AgZnInTe2Se (P1) by HSE06 (remark: doubtful: it includes the strain energy of another functional's geometry) -> ΔH_mix relative to AgZnInTe3 (Cm) and AgZnInSe3 (Cm) 6.844 meV per atom